DFT results

formula & space group & system & theory & remark & spin density integrated over the atom's Voronoi cell [electrons] \\
\hline
diamond cubic Si & Fd-3m & Sn on Si's site next to interstitial C, charge -1, spin 1/2, about Cs symmetry, nucleus: Si with 4 Si at 2.35 to 2.36 Å, 4.17 Å from the atom with the most spin & r2SCAN on HSE06 geometries & probably depends on the cell's size & 0.002 \\